DFT results

According to r²SCAN+rVV10, K2PtCl6 [I4/m] has an effective mass of electrons in the (001) plane of 0.69 m₀ and an effective mass of electrons along the crystallographic c axis of 0.68 m₀. According to r²SCAN+rVV10, C20H20CdN2O8 [P-1] has a formation enthalpy of -0.36 eV/atom. At the r²SCAN+rVV10 level, K5AuP2 [P63/mmc] shows an EFG V_zz (P) of 2.61 ×10²¹ V/m² and an asymmetry parameter of the electric field gradient at P of 0.00. According to DFT (r2SCAN), MgZr4Ag [P4/mmm] has a C11 of 133 GPa, a C12 of 24.8 GPa, a C13 of 67.1 GPa, a C33 of 77.9 GPa, a C44 of 55.9 GPa and a C66 of 15.3 GPa. At the DFT (r2SCAN) level, TaMn2B4 [Immm] shows a n(Ta 5d) per atom summed over filled states of 4.0, an occupied Ta 5d band center relative to the Fermi level of -4.84 eV, a n(Mn 3d) per atom summed over filled states of 5.7, an occupied Mn 3d band center relative to the Fermi level of -2.78 eV, a n(B 2p) per atom summed over filled states of 2.6 and an occupied B 2p band center relative to the Fermi level of -5.68 eV. According to DFT (r2SCAN), CuAuZn4 [C2/m] has a spectral width of the hyperbolic regime of 0.00 eV and an average interband ε₂ between 800 and 2500 nm of 32. According to DFT (r2SCAN), BaNi4Ga2 [P42/mnm] has a n(Ga 4p) per atom summed over filled states of 2.6 and an occupied Ga 4p band center relative to the Fermi level of -2.87 eV. According to DFT (r2SCAN), marcasite FeTe2 has an electron effective mass m* of 1.40 m₀. At the DFT (r2SCAN) level, CoBe5 [F-43m] shows a magnetization of 0.033 T and a degree of spin polarisation at the Fermi energy of -19 %. At the r²SCAN+U level, ThU8O18 [P-1] shows a magnetic moment per atom of 0.00 μB/atom. According to DFT (r2SCAN), Cu2AsS3 [Cmc21] has a λ at the reflectance dip of 630 nm and a reflectance at the dip of 17 %. According to DFT (r2SCAN), SrMnZrN3 [P21/m] has a dE_g/dP of -62.0 meV/GPa, a calculated volume deformation potential of the band gap a_V of 4.06 eV, a calculated V(∂E_g^dir/∂V) of 0.64 eV, a normalized volume derivative of the magnetic moment, (V/M)(dM/dV) of 0.81 and a hydrostatic bulk modulus of 65.4 GPa. At the DFT (r2SCAN) level, YNiRuGe2 [I-4m2] shows an EFG V_zz (Ru) of -4.14 ×10²¹ V/m², an asymmetry parameter of the electric field gradient at Ru of 0.00, a magnitude of e²qQ/h at the Ru site of 46.0 MHz, a position of the highest-frequency peak in the ruthenium NQR spectrum of 13.8 MHz, an EFG V_zz (Ge) of -6.25 ×10²¹ V/m² and an asymmetry parameter of the electric field gradient at Ge of 0.64. According to r²SCAN+U, CdInNpBr6 [P-31c] has a mean atoms-in-molecules (AIM) charge on Cd of 1.10 e, a mean atoms-in-molecules (AIM) charge on In of 0.79 e, a mean atoms-in-molecules (AIM) charge on Np of 2.01 e and a mean atoms-in-molecules (AIM) charge on Br of -0.65 e. At the DFT (r2SCAN) level, Y3Pd3Al2 [P63/mcm] shows a spectral width of the hyperbolic regime of 0.00 eV and an average interband ε₂ between 800 and 2500 nm of 37. At the DFT (r2SCAN) level, Ra2LuPuO6 [Fm-3m] shows a first-neighbor distance r(Pu–O) of 2.14 Å, a first-neighbor distance r(Lu–O) of 2.21 Å and a first-neighbor distance r(Ra–O) of 3.08 Å.